Relaxed structures from a DFT study of the ligand transfer F* + HBr → Br* + HF, which hands Br to a top Hf atom (originally bonded to 5 F and 1 O) on amorphous HfO2 with 6.7 F per nm²

They can include metastable forms and reference structures, such as a clean host or a free molecule. Learned potentials proposed many of the starting structures, and made any amorphous part.

A slab (BrF8H7Hf28O55), relaxed in r2SCAN+rVV10 with the first 49 atoms held:
99
Lattice="11.0452 0 0 -0.3012 10.8186 0 0 0 27.5" pbc="T T F"
H 3.936 6.808 6
O 4.147 7.473 6.655
H 0.503 1.544 7.021
H 2.618 3.776 7.005
O 1.034 0.885 7.479
O 1.971 3.436 7.627
H 6.892 8.544 7.691
O 1.544 9.102 7.869
O 9.528 8.735 8.066
Hf 3.057 7.979 8.209
H 4.377 10.627 8.22
O 2.018 6.307 8.3
O 4.565 9.685 8.312
O 6.901 8.257 8.61
Hf -0.088 9.996 8.559
O 10.165 4.413 8.75
Hf 2.333 1.742 8.914
O 4.261 1.958 8.916
Hf 1.026 4.792 8.981
H 6.879 6.044 8.958
O 9.872 0.572 9.287
O 6.962 5.309 9.578
O 7.571 2.533 9.751
Hf 8.725 8.243 9.782
O 1.72 0.124 9.932
Hf 5.617 9.168 10.042
O 1.548 3.061 10.13
Hf 8.717 4.309 10.109
O 3.958 7.954 10.117
Hf 5.618 2.347 10.356
O 9.403 6.454 10.389
O 10.53 9.066 10.431
O 5.564 0.263 10.567
Hf 8.797 1.012 10.78
O 7.66 9.826 10.836
O 0.983 5.385 10.872
O 5.046 4.194 10.951
O 6.887 7.56 10.973
O 9.74 2.813 11.215
Hf 6.206 5.764 11.69
O 1.466 8.172 11.661
Hf 0.733 10.249 11.7
Hf -0.152 6.857 11.828
Hf 0.517 3.438 11.92
O 7.726 4.499 11.956
O 4.279 2.079 12.061
O 6.846 1.814 12.203
Hf 3.387 7.977 12.179
O 5.192 9.052 12.168
O 9.971 0.186 12.253
O 0.998 1.505 12.344
O 4.194 6.141 12.368
O 10.286 5.048 12.6
O 2.798 10.201 12.577
Hf 5.148 0.3 12.65
Hf 7.389 8.703 12.735
Hf 4.029 3.96 12.82
O 9.408 8.124 12.803
O 2.044 4.123 13.169
O 6.855 6.833 13.393
O 6.7 10.447 13.503
Hf 7.39 3.164 13.617
O 5.771 4.337 13.678
O 0.442 9.907 13.718
O 0.392 6.875 13.919
Hf 10.774 1.077 13.983
O -0.051 3.165 14.227
O 2.975 8.109 14.227
O 8.825 1.775 14.295
O 4.472 0.135 14.579
O 3.749 2.771 14.609
Hf 10.273 5.153 14.581
O 8.29 4.742 14.752
Hf 10.156 8.609 14.753
Hf 2.236 10.112 14.76
O 7.889 8.689 14.9
O 1.553 1.216 15.022
Hf 1.869 3.358 15.114
Hf 7.903 0.179 15.155
O 6.474 1.772 15.175
O 3.296 5.234 15.331
Hf 7.493 6.62 15.252
O 9.598 10.52 15.324
Hf 1.909 6.857 15.397
O 9.481 6.831 15.611
F 5.458 7.144 15.732
O 0.813 5.069 15.817
O 0.956 8.629 15.849
Hf 4.615 1.629 15.947
F 5.269 3.627 16.631
F 3.007 10.799 16.614
Hf 4.632 5.54 16.774
F 6.786 5.645 16.93
F 3.131 7.06 17.064
F 7.034 10.652 17.08
H 6.381 0.506 17.632
Br 2.589 2.84 17.637
F 5.552 1.075 17.838
F 4.438 5.471 18.654

A slab (BrF7H6Hf28O55), relaxed in r2SCAN+rVV10 with the first 49 atoms held:
97
Lattice="11.0452 0 0 -0.3012 10.8186 0 0 0 27.5" pbc="T T F"
H 3.936 6.808 6
O 4.147 7.473 6.655
H 0.503 1.544 7.021
H 2.618 3.776 7.005
O 1.034 0.885 7.479
O 1.971 3.436 7.627
H 6.892 8.544 7.691
O 1.544 9.102 7.869
O 9.528 8.735 8.066
Hf 3.057 7.979 8.209
H 4.377 10.627 8.22
O 2.018 6.307 8.3
O 4.565 9.685 8.312
O 6.901 8.257 8.61
Hf -0.088 9.996 8.559
O 10.165 4.413 8.75
Hf 2.333 1.742 8.914
O 4.261 1.958 8.916
Hf 1.026 4.792 8.981
H 6.879 6.044 8.958
O 9.872 0.572 9.287
O 6.962 5.309 9.578
O 7.571 2.533 9.751
Hf 8.725 8.243 9.782
O 1.72 0.124 9.932
Hf 5.617 9.168 10.042
O 1.548 3.061 10.13
Hf 8.717 4.309 10.109
O 3.958 7.954 10.117
Hf 5.618 2.347 10.356
O 9.403 6.454 10.389
O 10.53 9.066 10.431
O 5.564 0.263 10.567
Hf 8.797 1.012 10.78
O 7.66 9.826 10.836
O 0.983 5.385 10.872
O 5.046 4.194 10.951
O 6.887 7.56 10.973
O 9.74 2.813 11.215
Hf 6.206 5.764 11.69
O 1.466 8.172 11.661
Hf 0.733 10.249 11.7
Hf -0.152 6.857 11.828
Hf 0.517 3.438 11.92
O 7.726 4.499 11.956
O 4.279 2.079 12.061
O 6.846 1.814 12.203
Hf 3.387 7.977 12.179
O 5.192 9.052 12.168
O 9.95 0.187 12.267
O 0.979 1.496 12.355
O 4.188 6.139 12.366
Hf 5.173 0.321 12.646
O 10.294 5.042 12.605
O 2.772 10.194 12.579
Hf 7.394 8.697 12.741
Hf 4.047 3.956 12.841
O 9.404 8.12 12.824
O 2.058 4.079 13.177
O 6.861 6.83 13.388
O 6.725 10.458 13.495
Hf 7.409 3.174 13.602
O 5.786 4.371 13.677
O 0.417 9.898 13.73
O 0.399 6.859 13.924
Hf 10.746 1.06 14.001
O -0.048 3.149 14.237
O 2.98 8.092 14.229
O 8.811 1.768 14.342
O 4.468 0.086 14.545
O 3.779 2.701 14.635
Hf 10.29 5.144 14.589
O 8.307 4.737 14.753
Hf 10.141 8.609 14.777
Hf 2.232 10.096 14.752
O 6.425 1.865 14.949
O 7.845 8.673 14.929
O 1.54 1.186 15.04
Hf 1.888 3.315 15.117
Hf 7.808 0.2 15.175
Hf 7.483 6.599 15.248
O 3.317 5.169 15.304
Hf 1.924 6.833 15.394
O 9.527 10.505 15.357
O 9.477 6.825 15.615
F 5.439 7.06 15.734
O 0.836 5.042 15.82
Hf 4.705 1.545 15.919
O 0.964 8.604 15.853
F 3.073 10.779 16.62
F 6.449 0.151 16.722
F 5.339 3.506 16.703
Hf 4.646 5.434 16.767
F 6.791 5.579 16.915
F 3.139 6.96 17.07
Br 2.659 2.8 17.647
F 4.48 5.412 18.651
